crystal	system	functional	remark	trap energy E<sub>T</sub> − E<sub>V</sub> for the +2/+1 transition, referenced to the Si valence band [eV]
Si-site N complexed with H in the vicinity of the Si(001)–Si<sub>3</sub>N<sub>4</sub> interface	4.3 Å from interface 1 on the Si side	r2SCAN	one site in one model; a metastable level in HSE06; the same calculation in HSE06 missed its lab check	0.19